DFT results

Rh at the [-111] Σ13 (431) symmetric tilt grain boundary in bcc Mo, Mo substitutional site, 1.7 Å off the boundary plane, 1 solute/1.01 nm² by r2SCAN (remark: this method missed its lab check) -> dopant or impurity segregation energy, bulk Mo substitutional site as zero (negative if trapped) -0.65 eV